DFT results

- La3CdHg2 (P-3m1): WC (remark: doubtful: it includes the strain energy of another functional's geometry) energy of mixing from LaCd and LaHg in the Pm-3m structure 1.307 meV/atom